{"formula": "naphthalene (C10H8)", "case": "external pressure of 0.5 GPa", "xc": "MACE-MPA-0+D3(BJ) (machine-learned potential)", "remark": "doubtful: it relaxed to a cell whose proportions differ from the given one's by over 8%", "lowest optical phonon frequency at Γ (imaginary shown as negative) [cm^-1]": 38.63}
{"formula": "MgGeO3", "sg": "Pbca, no. 61", "case": "biaxially strained by -2.25% in the (001) plane", "xc": "CAM-B3LYP", "lowest optical phonon frequency at Γ (imaginary shown as negative) [cm^-1]": 61.98}
{"formula": "GaNaAsH", "sg": "P63mc, no. 186", "xc": "MACE-MPA-0 (machine-learned potential)", "lowest optical phonon frequency at Γ (imaginary shown as negative) [cm^-1]": 44.08}
{"formula": "Ag2PdO", "sg": "Cmcm, no. 63", "xc": "MACE-MPA-0 (machine-learned potential)", "lowest optical phonon frequency at Γ (imaginary shown as negative) [cm^-1]": 42.77}
{"formula": "ordered Mo2Si0.5Ge0.5", "sg": "Pmc21, no. 26", "xc": "r2SCAN", "lowest optical phonon frequency at Γ (imaginary shown as negative) [cm^-1]": 71.12}
{"formula": "RhAuO2", "sg": "R-3m, no. 166", "xc": "SevenNet-l3i5 (machine-learned potential)", "lowest optical phonon frequency at Γ (imaginary shown as negative) [cm^-1]": 95.04}
{"formula": "Y6Mg2N", "sg": "Fm-3m, no. 225", "xc": "HSE06", "lowest optical phonon frequency at Γ (imaginary shown as negative) [cm^-1]": -26.71}
{"formula": "Al3Co6MoHf2", "sg": "P4/mmm, no. 123", "xc": "MACE-MPA-0 (machine-learned potential)", "remark": "doubtful: it relaxed to a cell whose proportions differ from the given one's by over 8%", "lowest optical phonon frequency at Γ (imaginary shown as negative) [cm^-1]": 50.29}
{"formula": "Al3InBP5", "sg": "Cm, no. 8", "xc": "MACE-MPA-0 (machine-learned potential)", "lowest optical phonon frequency at Γ (imaginary shown as negative) [cm^-1]": 75.59}
{"formula": "CuZr6Te2", "sg": "P-62m, no. 189", "xc": "PET-MAD-S 1.6 (machine-learned potential)", "lowest optical phonon frequency at Γ (imaginary shown as negative) [cm^-1]": 99.26}
{"formula": "Ga3AlNSb3", "sg": "R3m", "xc": "SevenNet-l3i5 (machine-learned potential)", "lowest optical phonon frequency at Γ (imaginary shown as negative) [cm^-1]": -157.6}
{"formula": "W3As4", "sg": "I4/mmm, no. 139", "xc": "PBEsol", "lowest optical phonon frequency at Γ (imaginary shown as negative) [cm^-1]": 50.11}